tetragonal KMgBi (space group P4/nmm) was studied in the RPA on a reaction (on r2SCAN's orbitals, with some energies from r2SCAN) (remark: with the correction of another form of a product), where its ΔE_RPA for release of Mg(s) equals 1.01 eV per Mg atom.